Crystal & Space group & System & Theory & Remark & Result \\
\hline
Cr$_2$Pd$_6$Ni(001) surface & Fmmm & 11.6 Å film & PBEsol+DMFT & not the ground state & largest lasting magnetic moment of any d shell in the paramagnetic regime 4.212 μB; largest unscreened (instantaneous) d-shell local moment 4.320 μB \\
Ag$_4$TeO$_4$S & P2$_1$3 & $\mathrm{Fe_{Ag}}$ (6-fold site), 1 in 16 & PBEsol+DMFT & - & largest lasting magnetic moment of any d shell in the paramagnetic regime 2.917 μB; largest unscreened (instantaneous) d-shell local moment 2.973 μB \\
Y$_2$IrNi$_3$As$_4$ & P-4m2 & $\mathrm{Si_{As}}$ (site 1 of 3), 1 in 16 & PBEsol+DMFT & - & largest lasting magnetic moment of any d shell in the paramagnetic regime 0.148 μB; largest unscreened (instantaneous) d-shell local moment 0.999 μB \\
VHf2TaC4 & R-3m & Zr substituting for Hf, 1 in 8 & PBEsol+DMFT & - & largest lasting magnetic moment of any d shell in the paramagnetic regime 0.160 μB; largest unscreened (instantaneous) d-shell local moment 1.746 μB \\
hexagonal C40 titanium disilicide & - & $\mathrm{Cd_{Si}}$, 16.7% Cd & PBEsol+DMFT & - & largest lasting magnetic moment of any d shell in the paramagnetic regime 0.159 μB; largest unscreened (instantaneous) d-shell local moment 1.671 μB \\
VFePtPd & I-4m2 & - & PBEsol+DMFT & - & largest lasting magnetic moment of any d shell in the paramagnetic regime 2.171 μB; largest unscreened (instantaneous) d-shell local moment 2.562 μB \\
CrFe$_2$Al & F-43m & - & PBEsol+DMFT & - & largest lasting magnetic moment of any d shell in the paramagnetic regime 2.199 μB; largest unscreened (instantaneous) d-shell local moment 2.712 μB \\
C16 Al$_2$Cu & - & $\mathrm{Mn_{Cu}}$, 12.5% Mn & PBEsol+DMFT & - & largest lasting magnetic moment of any d shell in the paramagnetic regime 1.686 μB; largest unscreened (instantaneous) d-shell local moment 2.447 μB \\
T′-lanthanum cuprate & I4/mmm & $\mathrm{K_{La}}$, 1 in 10 & PBEsol+DMFT & - & largest lasting magnetic moment of any d shell in the paramagnetic regime 0.018 μB; largest unscreened (instantaneous) d-shell local moment 0.405 μB \\
spinel manganese dioxide(001) surface & - & 6.0 Å film & PBEsol+DMFT & not the ground state & largest lasting magnetic moment of any d shell in the paramagnetic regime 2.908 μB; largest unscreened (instantaneous) d-shell local moment 3.111 μB \\
Co$_2$Pt$_2$Cu & Imm2 & - & PBEsol+DMFT & - & largest lasting magnetic moment of any d shell in the paramagnetic regime 1.437 μB; largest unscreened (instantaneous) d-shell local moment 1.834 μB; effective mass enhancement 3.372 \\
TaVAl$_6$ & P4/mmm & $\mathrm{Ge_{Al}}$ (next to 8 Al and 4 V), 16.7% Ge & PBEsol+DMFT & - & largest lasting magnetic moment of any d shell in the paramagnetic regime 0.969 μB; largest unscreened (instantaneous) d-shell local moment 2.050 μB \\
ordered CoAs$_{0.25}$Sb$_{0.75}$ & Pmm2 & - & PBEsol+DMFT & - & largest lasting magnetic moment of any d shell in the paramagnetic regime 0.162 μB; largest unscreened (instantaneous) d-shell local moment 1.371 μB \\
Pt$_5$NiAs & Pmmm & $\mathrm{Zn_{As}}$, 1 in 4 & PBEsol+DMFT & - & largest lasting magnetic moment of any d shell in the paramagnetic regime 0.516 μB; largest unscreened (instantaneous) d-shell local moment 1.064 μB \\
Ru2BiO6 & P-31m & - & PBEsol+DMFT & - & largest lasting magnetic moment of any d shell in the paramagnetic regime 1.501 μB; largest unscreened (instantaneous) d-shell local moment 2.060 μB; effective mass enhancement 3.183 \\
L12 TiCo3 & Pm-3m & W substituting for Ti, 1 in 8 & PBEsol+DMFT & - & largest lasting magnetic moment of any d shell in the paramagnetic regime 0.289 μB; largest unscreened (instantaneous) d-shell local moment 1.614 μB \\